DFT results

formula, space group, theory, remark, result
NdMg3Pt2, P6/mmm, DFT (r2SCAN), the crystal is unstable, energy given off on taking up solid Mg 0.80 eV per Mg atom
Ba4PdN2Br, R-3m, r²SCAN+rVV10, -, density 5.86 g/cm³; energy above competing phases 151 meV/atom; cohesive energy 3.99 eV/atom; states at Fermi level 0.15 per eV per atom
InSbO4, I4_1md, DFT (r2SCAN), -, volume 12 Å³/atom
TaSb2(001)/As2Se3(010) interface, -, r²SCAN+rVV10 with HSE06 band edges, this method failed a lab check: a barrier's change between two metals on one substrate, electron barrier 1.15 eV; hole barrier 0.816 eV
orthorhombic perovskite BaTiO3(100) with a KZnF3(100) overlayer, -, r²SCAN+rVV10 with HSE06 band edges, -, valence offset (film less substrate) -1.95 eV; conduction offset (film less substrate) 0.912 eV
trigonal SiO2(10-10)/Ge4As2Te7(0001), -, r²SCAN+rVV10, -, shortest distance across 2.27 Å
amorphous LaYO3 on 4H-SiC, -, DFT (r2SCAN), a learned potential made the glass, insulator density 5.47 g/cm³; insulator's optical permittivity 3.93
BaSnO3(100)/MgSb2O6(100), -, r²SCAN+rVV10, -, work of separation 1.57 J/m²; shortest distance across 1.90 Å; interface dipole -2.16 eV